Simulation summary

The reaction [C6H6N]* + Hf(MeCp)2Me2 → Me* + [C6H6N]Hf(MeCp)2Me (Hf(MeCp)2Me2 = dimethylbis(methylcyclopentadienyl)hafnium) at a full inhibitor layer of aniline (bound by aniline + OH* → C6H6N* + H2O; 4.2 per nm²) on amorphous HfO2 surface bearing 6.7 OH groups per nm² (1.19 nm² supercell, gas pressure 10 Pa) was studied in transition-state theory on rev-vdW-DF2//r2SCAN+rVV10 (remark: not checked against measurements; a higher saddle may lie on the way; from a constrained structure, not a true saddle; one patch of a glass that a learned potential made; with estimated vibrations), where its base-10 logarithm of the reverse rate coefficient in s⁻¹ at 250 °C equals -10.2 and its base-10 logarithm of the reactive sticking coefficient, 250 °C equals -24.6.

The reaction [C4H7O2]* + MoCl5 → Cl* + [C4H7O2]MoCl4* at a full inhibitor layer of butanoic acid (bound by nPrCOOH + OH* → C4H7O2* + H2O; 4.5 per nm²) on amorphous Al2O3 surface bearing 7.2 OH groups per nm² (1.11 nm² supercell, gas pressure 10 Pa) was studied in transition-state theory on rev-vdW-DF2//r2SCAN+rVV10 (remark: not checked against measurements; from a constrained structure, not a true saddle; in the adsorbed product the ligand only bridges to the surface; one patch of a glass that a learned potential made; the constraint may raise the top; the slab has a lower form; with estimated vibrations), where its base-10 logarithm of the reverse rate coefficient in s⁻¹ at 400 °C equals 6.2.

The reaction HfCp(NMe2)3 → C11H22HfN3* + H* (by C-H scission; HfCp(NMe2)3 = (cyclopentadienyl)tris(dimethylamido)hafnium) at a full inhibitor layer of acetic acid (bound by AcOH → C2H3O2* + ½ H2; 6.7 per nm²) on pristine Cu(111) (1.48 nm² supercell, gas pressure 10 Pa) was studied in transition-state theory on rev-vdW-DF2//r2SCAN+rVV10 (remark: not checked against measurements; a product has no bond to the surface, and might desorb; the inhibitors move aside, over an unknown barrier; with estimated vibrations), where its base-10 logarithm of the reverse rate coefficient in s⁻¹ at 250 °C equals 3.3.

The reaction Si(nBu)(OH)3 → C4H11O3Si* + H* (by O-H scission; Si(nBu)(OH)3 = butyltrihydroxysilane) on pristine W(110) (1.13 nm² supercell, gas pressure 10 Pa) was studied in transition-state theory on rev-vdW-DF2//r2SCAN+rVV10 (remark: this method missed its lab check on sticking probabilities; with estimated vibrations), where its base-10 logarithm of the reverse rate coefficient in s⁻¹ at 250 °C equals -4.0 and its base-10 logarithm of the reactive sticking coefficient, 250 °C equals 0.0.

Within transition-state theory on r2SCAN+rVV10, the reaction TiCl4 → TiCl3* + Cl* at a full inhibitor layer of acetylacetone (enol) (bound by Hacac → C5H7O2* + ½ H2; 3.4 per nm²), less one molecule per cell, on bare TiN(100) surface (1.78 nm² supercell, gas pressure 10 Pa) (remark: not checked against measurements; from a constrained structure, not a true saddle; the rate leaves out the wait in a deeper state, so may be far too fast; the top may be a constrained point on the way into the layer; with estimated vibrations) is found to have a base-10 logarithm of the reverse rate coefficient in s⁻¹ at 250 °C of -9.7 and a base-10 logarithm of the reactive sticking coefficient, 250 °C of 0.0.

Within transition-state theory on optB88-vdW//r2SCAN+rVV10, the reaction Si-H* + RuO4 → Si-(RuO4·H)* on β-Si3N4(0001) with 6.0 Si-H and 6.0 NH per nm² (1.50 nm² cell, gas at 10 Pa) (remark: r2SCAN+rVV10 missed its lab check on sticking probabilities) is found to have a base-10 logarithm of the reverse rate coefficient in s⁻¹ at 250 °C of -12.4 and a base-10 logarithm of the reactive sticking coefficient, 250 °C of -1.1.

The reaction RuO4 → RuO3* + O* at a full inhibitor layer of acetylacetone (enol) (bound by Hacac → C5H7O2* + ½ H2; 2.5 per nm²) on pristine Ru(0001) (1.57 nm² supercell, gas pressure 10 Pa) was studied in transition-state theory on optB88-vdW//r2SCAN+rVV10 (remark: not checked against measurements; the inhibitors move aside, over an unknown barrier; with estimated vibrations), where its base-10 logarithm of the reverse rate coefficient in s⁻¹ at 250 °C equals 2.9 and its base-10 logarithm of the reactive sticking coefficient, 250 °C equals 0.0.

The reaction TiCl4 → TiCl2* + Cl* + Cl* (in which further bonds part too) on pristine Mo(110) (1.12 nm² supercell, gas pressure 10 Pa) was studied in transition-state theory on optB88-vdW//r2SCAN+rVV10 (remark: r2SCAN+rVV10 missed its lab check on sticking probabilities; a higher saddle may lie on the way; an unconfirmed saddle; other bonds change too; the saddle may be that of another motion; with estimated vibrations), where its base-10 logarithm of the reverse rate coefficient in s⁻¹ at 250 °C equals 11.8.